According to PET-OMat-S (machine-learned potential), Ti$_{2}$VSi$_{6}$ (C222) has a volume per atom of 13.7 Å^3/atom.